{"compound": "GeLa3P", "space_group": "No. 59", "method": "r2SCAN+rVV10", "slope of ln(magnetic moment) vs. ln(volume)": 1.89, "K [GPa]": 59.7}